DFT results

DFT-LDA predicts that cubic PtSbSe (space group P2_13, no. 198) has a formation energy of -0.39 eV/atom.